Simulation summary

Compound, Symmetry, System, Theory, Remark, net spin magnetization integrated over the cell [μB], Maximum local spin moment [μB]
Cs2AuBr7, I4/mmm, "neutral Br vacancy (next to 1 Br), 30-atom cell", GGA-PBEsol, -, 1, 0.239
Y3Sc2In2N7, R3m, "neutral H interstitial, 42-atom cell", HSE, doubtful, 0.500, 0.058